First-principles data

## SrPdO₃ (space group P6₃mc, hexagonal)
DFT-HSE06 results
formation enthalpy: -1.40 eV per atom

## SiSeS (space group P21)
MACE-MPA-0+D3(BJ) (machine-learned potential) results
formation enthalpy: -0.59 eV per atom